## V2CrNiIr2Al2 [P-4m2, #115]
r2SCAN meta-GGA results
interband ε2 (3 eV): 24
interband ε2 (5 eV): 10

## SrCoZnP [P4/nmm]
r²SCAN+rVV10 results
states at the Fermi level per eV per atom of its element (Sr 4d): 0.44
states at the Fermi level per eV per atom of its element (Co 3d): 0.57
states at the Fermi level per eV per atom of its element (Zn 3d): 0.006
states at the Fermi level per eV per atom of its element (P 3p): 0.27

## CrAsTe [Pca2_1, #29]
r2SCAN meta-GGA results
electron mass (along c): 1.2 m_e
electron mass (along b): 1.2 m_e
electron mass (along a): 1.3 m_e

## Cs2KGdF6 [I4/m, #87]
r2SCAN meta-GGA results
quadrupole coupling size (K): 0.212 MHz
highest NQR line (K): 0.106 MHz
field gradient Vzz (Gd): 0.61 ×10²¹ V/m²
field gradient's asymmetry (Gd): 0.00
quadrupole coupling size (Gd): 18.6 MHz
highest NQR line (Gd): 9.31 MHz

## SrZn2GeSi [I4mm, #107]
r2SCAN meta-GGA results
mean Bader charge (Sr): 1.38 e
mean Bader charge (Zn): 0.09 e
mean Bader charge (Ge): -0.89 e
mean Bader charge (Si): -0.66 e

## CoCrTeO6 [P-31c]
r²SCAN+U results
formation energy: -1.48 eV/atom

## Tl2AuSbBr6 [P1, #1]
r²SCAN+rVV10 results
volume: 32.9 Å³/atom

## VFe2Ir5 [Fmm2, #42]
r2SCAN meta-GGA results
elastic constant (C44): 69.6 GPa
elastic constant (C55): 141 GPa
elastic constant (C66): 131 GPa

## YCoP [I4_1md, #109]
r2SCAN meta-GGA results
mean Bader basin volume (Y): 14.4 Å³
mean Bader basin volume (Co): 15.4 Å³
mean Bader basin volume (P): 20.4 Å³

## Ba3AgTa2O9 [C2/m, #12]
r2SCAN meta-GGA results
volume: 14.5 Å³/atom

## NaPd3O4 [Pm-3n, #223]
r2SCAN meta-GGA results
field gradient Vzz (Na): 0.00 ×10²¹ V/m²
field gradient Vzz (O): -15.6 ×10²¹ V/m²
field gradient's asymmetry (O): 0.00
quadrupole coupling size (O): 9.63 MHz
highest NQR line (O): 2.89 MHz

## W2IrB2 [Immm, #71]
r2SCAN meta-GGA results
electrons per atom (filled shells, W 5d): 4.9
band centre from the Fermi level (filled shells, W 5d): -3.88 eV
electrons per atom (filled shells, Ir 5d): 7.8
band centre from the Fermi level (filled shells, Ir 5d): -4.54 eV
electrons per atom (filled shells, B 2p): 2.6
band centre from the Fermi level (filled shells, B 2p): -5.76 eV

## ZnPt3O8 [R-3m, #166]
r²SCAN+rVV10 results
log moment slope with log volume: 0.02
hydrostatic bulk modulus: 56.4 GPa

## La2AuTe [Cmcm, #63]
r²SCAN+rVV10 results
interband ε2 (0.5 eV): 64
interband ε2 (0.75 eV): 39
interband ε2 (1 eV): 25
interband ε2 (1.25 eV): 15
interband ε2 (1.5 eV): 9.7
interband ε2 (2 eV): 6.6

## K2AsP2 [Fmmm, #69]
r²SCAN+rVV10 results
nearest neighbours (P–P): 2.15 Å
nearest neighbours (As–P): 2.28 Å
nearest neighbours (K–P): 3.38 Å

## Cu4InSb [F-43m]
r2SCAN meta-GGA results
bulk modulus: 109 GPa

## HfSeS [C2/m, #12]
r²SCAN+rVV10 results
mean Bader basin volume (Hf): 12.5 Å³
mean Bader basin volume (Se): 31.8 Å³
mean Bader basin volume (S): 29.4 Å³

## Li8SnO6 [R-3, #148]
HSE06 hybrid DFT results
calculated least direct gap: 5.95 eV
calculated band gap with spin-orbit coupling: 5.92 eV
calculated least direct gap with spin-orbit coupling: 5.95 eV

## Ca3Pt2Ag [Cmmm, #65]
r2SCAN meta-GGA results
width of hyperbolic range: 0.00 eV
mean interband ε2 from 800 to 2500 nm: 29

## Mg4GeSi [R-3m]
r2SCAN meta-GGA results
nearest neighbours (Mg–Si): 2.74 Å
nearest neighbours (Mg–Ge): 2.75 Å

## Rb2PdC2 [P-3m1]
r2SCAN meta-GGA results
electron effective mass: 0.49 m_e

## Sr3PtZn [P2_1/m, #11]
r2SCAN meta-GGA results
mean Bader basin volume (Sr): 27.2 Å³
mean Bader basin volume (Pt): 46.2 Å³
mean Bader basin volume (Zn): 43.5 Å³

## Mg4CuZn [I422, #97]
r2SCAN meta-GGA results
volume: 18.5 Å³/atom

## K2BaBe2F8 [R-3m]
r2SCAN meta-GGA results
electron density of states mass: 0.58 m_e
effective density of conduction states at 300 K: 1.1e+19 per cm³
distance to the next conduction band: 1.56 eV
hole mass: 17 m_e
hole density of states mass: 24 m_e
effective density of valence states at 300 K: 3e+21 per cm³